DFT results

DFT (PBEsol) gives a 3-atom Mo cluster on Si(100)-(2×1), with one Cl on each dimer atom (lowest form found, including any reaction with the surface) (remark: the same calculation in r2SCAN+rVV10 missed its lab check; an atom lies within the surface; includes the cost of raising sunken adatoms to the surface; it reacts with the surface, and a lower structure may well be missing) a binding energy per atom relative to isolated adatoms (positive = bound) of 1.00 eV.